DFT results

Within PBE+U, V<sub>4</sub>MnRb<sub>2</sub>O<sub>13</sub> in I4mm, No. 107 is found to have a largest on-site spin moment of 2.740 μB.
CoZnNa<sub>2</sub>F<sub>7</sub> in Ima2, No. 46 was studied in PBE+U, where its largest on-site spin moment equals 3.260 μB.